1. Mg5In6Al in Immm, (001) surface, 20.4 Å film: BEEF-vdW density of states within about 0.2 eV of the Fermi level 0.425 states/eV per atom
2. (010) U₂SbAsSe₂ surface in P2₁/m, monoclinic, slab thickness = 8.0 Å: PBEsol+SOC density of states within about 0.2 eV of the Fermi level 1.861 states/eV per atom
3. tantalum tungsten oxide TaWO₄ in Pmn2₁, orthorhombic, (100) face, slab thickness = 4.1 Å: HSE06 density of states within about 0.2 eV of the Fermi level 0.179 states/eV per atom
4. Ru2Ir3Zn in P4/mmm, (110) surface, 5.7 Å film: r2SCAN density of states within about 0.2 eV of the Fermi level 1.109 states/eV per atom
5. Zr4CuAs in P4/mcc, (101) surface, 8.3 Å film: r²SCAN+SOC density of states within about 0.2 eV of the Fermi level 0.977 states/eV per atom
6. CaAu4Ag2 in I4/mmm, (101) surface, 12.8 Å film: HISS density of states within about 0.2 eV of the Fermi level 0.242 states/eV per atom
7. (001) intermetallic Au₂Sn surface in I4/mmm, tetragonal, slab thickness = 12.7 Å: r2SCAN density of states within about 0.2 eV of the Fermi level 0.346 states/eV per atom
8. (110) intermetallic Sr₂In₃Bi₂ surface in C2/m, monoclinic, slab thickness = 14.2 Å: r2SCAN (remark: doubtful: this method may have relaxed the cell to another structure than the given one) density of states within about 0.2 eV of the Fermi level 0.285 states/eV per atom
9. intermetallic CaAuBi₂ in I4/mmm, tetragonal: PBEsol density of states within about 0.2 eV of the Fermi level 0.529 states/eV per atom, shear modulus (Hill average) 13.49 GPa, Young's modulus (Hill average) 37.48 GPa, elastic constant C11 75.03 GPa, elastic constant C12 45.42 GPa, elastic constant C13 49.02 GPa
10. Fe2Ge, (110) film, about 11 Å thick, with Co for the outermost Fe: BEEF-vdW density of states within about 0.2 eV of the Fermi level 0.938 states/eV per atom, spin polarisation near the Fermi level -54.23 %, largest spin moment on one atom 2.297 μB
11. MgHf2Pt4Zn in R-3m, (10-10) surface, 6.5 Å film: LDA density of states within about 0.2 eV of the Fermi level 0.506 states/eV per atom
12. intermetallic RhAl₈ in I4/mmm, tetragonal: HSEsol density of states within about 0.2 eV of the Fermi level 0.415 states/eV per atom
13. tantalum germanide Ta₃Ge₂ in P4/mbm, tetragonal, (100) face, slab thickness = 13.6 Å: optPBE-vdW density of states within about 0.2 eV of the Fermi level 0.514 states/eV per atom
14. tantalum niobium molybdenum phosphide TaNbMoP₃ in Cm, monoclinic, (010) face, slab thickness = 8.2 Å: HSE06 density of states within about 0.2 eV of the Fermi level 0.461 states/eV per atom
15. hafnium titanium telluride HfTiTe₄ in P2/m, monoclinic: TASK density of states within about 0.2 eV of the Fermi level 0.254 states/eV per atom
16. vanadium telluride V₃Te₂ in I4/mmm, tetragonal, isolated sheet, 2 ML: r²SCAN+D3(BJ) density of states within about 0.2 eV of the Fermi level 0.705 states/eV per atom
17. lanthanum gold arsenide LaAuAs, (11-20)-oriented film, thickness: approx. 9 Å, indexing: ordered cell, substitution: Cu for outermost Au: WC density of states within about 0.2 eV of the Fermi level 0.838 states/eV per atom
18. Nb2CSe2 in P-3m1: r²SCAN+D3(BJ) density of states within about 0.2 eV of the Fermi level 0.196 states/eV per atom
19. intermetallic VCu₂ in I4/mmm, tetragonal: HSE06 density of states within about 0.2 eV of the Fermi level 0.618 states/eV per atom, mean Fermi velocity 5.289 10⁵ m/s
20. Ca3ZnAl3Ge2 in P-62m, (10-10) surface, 18.1 Å film: BEEF-vdW density of states within about 0.2 eV of the Fermi level 0.348 states/eV per atom
21. MgCu5, (110) film, about 10 Å thick ({311} on the underlying cubic axes), with Ag for the outermost Cu: HSE06 density of states within about 0.2 eV of the Fermi level 0.265 states/eV per atom
22. (101) intermetallic Ti₃RhPt₂ surface in P4/mmm, tetragonal, slab thickness = 10.9 Å: mBEEF density of states within about 0.2 eV of the Fermi level 0.994 states/eV per atom
23. thorium ruthenium silicide ThRuSi₃ in I4mm, tetragonal, (100) face, slab thickness = 6.3 Å: r²SCAN+SOC density of states within about 0.2 eV of the Fermi level 0.376 states/eV per atom
24. (010) intermetallic NbRh surface in P2₁/m, monoclinic, slab thickness = 6.8 Å: LDA density of states within about 0.2 eV of the Fermi level 1.289 states/eV per atom